Calculated properties

orthorhombic Fe4WV3Zr4 (Amm2, orthorhombic); r²SCAN; theoretical band gap 0.00 eV
MgCu2Si (Cmcm); r²SCAN; elastic constant (C11) 163 GPa; elastic constant (C12) 75.8 GPa; elastic constant (C13) 41.5 GPa; elastic constant (C22) 149 GPa; elastic constant (C23) 48.2 GPa; elastic constant (C33) 177 GPa
cubic Na3AsSe4 (I-43m, cubic); r2SCAN+rVV10; electron density of states mass 0.48 m_e; effective density of conduction states at 300 K 8.2e+18 per cm³; distance to the next conduction band 2.75 eV; hole mass 1.2 m_e; hole density of states mass 2.2 m_e; effective density of valence states at 300 K 8.5e+19 per cm³
tetragonal Fe4NbTi5 (P4/mmm, tetragonal); r²SCAN; interband ε2 (0.5 eV) 39; interband ε2 (0.75 eV) 36; interband ε2 (1 eV) 38; interband ε2 (1.25 eV) 31; interband ε2 (1.5 eV) 30; interband ε2 (2 eV) 34
rhombohedral Ga2KCsH8 (R-3, rhombohedral); HSE06; theoretical band gap 5.98 eV
orthorhombic Sr4SbNTe (Cmcm, orthorhombic); r2SCAN+rVV10; mean Bader basin volume (Sr) 20.5 Å³; mean Bader basin volume (Sb) 59.6 Å³; mean Bader basin volume (N) 20.1 Å³; mean Bader basin volume (Te) 54.9 Å³
orthorhombic CuZrLa (Cmcm, orthorhombic); r²SCAN; energy of formation -0.04 eV/atom
triclinic C11H11NO5Zn (P-1, triclinic); r2SCAN + SOC; valence spin splitting 0.00 meV; valence spin splitting coefficient α 0.00 eV Å; conduction spin splitting 0.00 meV; conduction spin splitting coefficient α 0.00 eV Å
ScZrSe3 (C2/m); r²SCAN; energy of formation -1.73 eV/atom
monoclinic UK2O2Se2 (C2/m, monoclinic); r²SCAN; mean Bader basin volume (K) 21.2 Å³; mean Bader basin volume (U) 17.2 Å³; mean Bader basin volume (O) 17.2 Å³; mean Bader basin volume (Se) 40.2 Å³
GeWO4 (C2/c); r2SCAN+U; hole mass (at 18° from the normal to the bc plane) 0.50 m_e; hole mass (at 18° from c) 0.81 m_e; hole mass (along b) 1.7 m_e
tetragonal Pt4Ca2P3 (I-4m2, tetragonal); r²SCAN (remark: elastically unstable); density 9.86 g/cm³
cubic MnMoV2 (Fm-3m, cubic); r²SCAN; colour CIELAB (L*) 78; colour CIELAB (a*) 3; colour CIELAB (b*) -5; colour CIELAB (C*) 6
monoclinic Sc2Se2S (C2/m, monoclinic); r²SCAN; bulk modulus 54 GPa
CaPdGa2Al4 (P4/mmm); r²SCAN; resistivity times mean free path along worst axis 19.9 ×10⁻¹⁶ Ω m²
hexagonal Mn3ScGe2 (P6_3/mmc, hexagonal); r²SCAN; energy of formation -0.37 eV/atom